Simulation summary

HSE06 hybrid DFT predicts that a complex of an interstitial Fe atom and an interstitial H atom in silicon (charge +1, spin 1, about Cs symmetry, nucleus: Si with 1 H at 1.64 Å, 4 Si at 2.36 to 2.55 Å and 1 Fe at 2.44 Å, 2.44 Å from the atom with the most spin) (remark: the isotropic part lacks core polarization) has a ²⁹Si A-tensor principal component of least magnitude of 18.7 MHz, a ²⁹Si principal hyperfine coupling constant (intermediate in magnitude) of 24.3 MHz and a largest-magnitude principal value of the ²⁹Si hyperfine tensor of 29.2 MHz.